First-principles data

Neutral interstitial O (Oᵢ) in NaCl-type KI (supercell of 32 atoms) was studied in DFT-PBEsol, where its max. displacement of host atoms equals 0.687 Å. W3MoSe4Te4 in Pm was studied in PET-OMat-S+D3(BJ) (machine-learned potential), where its bulk modulus equals 50 GPa. The (110) face of ScAg₂ in I4/mmm, No. 139 (d_slab = 10.1 Å) was studied in DFT-PBE, where its vacuum work function equals 4.01 eV. Within MS2, Bi on the Se site (BiSe) in a sheet of WSSe (25% Bi substitution) (remark: doubtful) is found to have a vacuum work function of 4.64 eV.